Simulation summary

[DFT-r2SCAN] reduced-density amorphous InGaZnO4 (ρ = 5.24 g cm⁻³), Zn atom (bonded to 4 O; 2.06 Å from the defect) at an O vacancy (charge 0; the missing O was bonded to 1 Ga and 2 Zn; nearest metals Ga at 1.6 Å, Zn at 1.7 Å, Zn at 2.1 Å, Zn at 2.9 Å and Ga at 3.0 Å) (remark: such values missed their lab check; a learned potential made the glass; includes a lasting rearrangement of the glass): ⁶⁷Zn quadrupole coupling C_Q (eQV_zz/h) = -20.6 MHz, quadrupolar asymmetry = 0.56
[DFT-PBEsol] Rh_3 cluster on α-cristobalite SiO2(101) with 4.9 Si-CH3 groups per nm², minimum-energy configuration found, non-reacted with the surface (remark: the same calculation in r2SCAN+rVV10 missed its lab check; rests on an intact structure that is metastable against reacting with the surface): E_f/atom, referenced to the bulk metal = 3.60 eV, average energy per atom needed to remove all atoms of the cluster from the surface to vacuum as free atoms = 3.07 eV
[PBEsol ΔSCF on r2SCAN+rVV10 geometries] Ru(0001)-(2×2) with 0.25 ML of O in hcp sites, surface Ru atom (bonded to 9 Ru, and to Cl of the adsorbate; 1.2 Å below the adsorbate-free surface's top heavy atom; one of 3 alike) beside intact adsorbed Si2Cl6, at a coverage of 0.99/nm² (remark: its lab check passed, but had no case like this; at best metastable, as a reacted form is lower): EB(Ru 3d5/2) (EF = 0, calibrated to one experimental line) = 279.74 eV, ΔBE(Ru 3d5/2) vs. the substrate peak = -0.25 eV